Simulation summary

Compound	System	Theory	Remark	Result
amorphous tantalum-oxygen (28.6 at.% Ta and 71.4 at.% O)	nickel replacing tantalum	HSE06	this method failed its lab check; a learned potential made the glass	site-to-site spread (1σ) of the (-2/-3) transition level above the valence band maximum 0.19 eV
amorphous AlN	Cu on Al's site	HSE06	this method failed its lab check in oxides; a learned potential made the glass	site-to-site spread (1σ) of the (-1/-2) transition level above the valence band maximum 0.47 eV
amorphous silicon-nitrogen-oxygen (36.4 at.% Si, 18.2 at.% N and 45.5 at.% O)	hydrogen replacing nitrogen	HSE06	this method failed its lab check in oxides; a learned potential made the glass; HSE06 spreads holes too much in silica	site-to-site spread (1σ) of the (+1/0) transition level above the valence band maximum 1.04 eV; site-to-site spread (1σ) of the (+2/0) transition level above the valence band maximum 0.71 eV
amorphous SnO2	Mn on Sn's site	HSE06	this method failed its lab check; a learned potential made the glass; often metastable	site-to-site spread (1σ) of the (-1/-2) transition level above the valence band maximum 0.49 eV
a-Si₃N₄	bromine replacing nitrogen	HSE06	this method failed its lab check in oxides; a learned potential made the glass	site-to-site spread (1σ) of the (0/-1) transition level above the valence band maximum 0.50 eV
amorphous zirconium-oxygen (33.3 at.% Zr and 66.7 at.% O)	iron replacing zirconium	HSE06	this method failed its lab check; a learned potential made the glass	site-to-site spread (1σ) of the (0/-1) transition level above the valence band maximum 0.28 eV; site-to-site spread (1σ) of the (-1/-2) transition level above the valence band maximum 0.27 eV
amorphous aluminum-hafnium-oxygen (25 at.% Al, 12.5 at.% Hf and 62.5 at.% O)	copper replacing aluminum	HSE06	this method failed its lab check; a learned potential made the glass; the carrier often lies away from the defect	site-to-site spread (1σ) of the (+1/0) transition level above the valence band maximum 0.16 eV; site-to-site spread (1σ) of the (+1/-1) transition level above the valence band maximum 0.22 eV
amorphous zinc-tin-oxygen (20 at.% Zn, 20 at.% Sn and 60 at.% O)	cobalt in an interstitial position	HSE06	this method failed its lab check; a learned potential made the glass; only 3 of 6 sites gave a value; often metastable	site-to-site spread (1σ) of the (+2/+1) transition level above the valence band maximum 0.23 eV
amorphous aluminum-nitrogen-oxygen (42.9 at.% Al, 14.3 at.% N and 42.9 at.% O)	antisite nitrogen on the oxygen site	HSE06	this method failed its lab check in oxides; a learned potential made the glass	site-to-site spread (1σ) of the (0/-1) transition level above the valence band maximum 0.24 eV
amorphous lanthanum-silicon-oxygen (18.2 at.% La, 18.2 at.% Si and 63.6 at.% O)	silver in an interstitial position	HSE06	this method failed its lab check; a learned potential made the glass	site-to-site spread (1σ) of the (+2/+1) transition level above the valence band maximum 0.18 eV; site-to-site spread (1σ) of the (+1/0) transition level above the valence band maximum 0.19 eV; site-to-site spread (1σ) of the (0/-1) transition level above the valence band maximum 0.32 eV; site-to-site spread (1σ) of the (+1/-1) transition level above the valence band maximum 0.19 eV